Simulation summary

| compound | system | theory | remark | impurity segregation energy with respect to a substitutional lattice site in bulk RuAl (negative if bound) [eV] |
|---|---|---|---|---|
| Cl substituting for Al at the Σ5 (310)[001] symmetric tilt grain boundary in CsCl-type RuAl | substituting on the most compressed Al site, one solute atom per 0.84 nm² | r2SCAN meta-GGA | not checked against measurements | -0.59 |